| crystal | symmetry | case | method | remark | substitution energy E_sub [eV] |
|---|---|---|---|---|---|
| WVS3Se | P3m1 | Cr substituting for V, 1 in 4 | r2SCAN+rVV10 | doubtful: it includes the strain energy of another functional's geometry | 1.2 |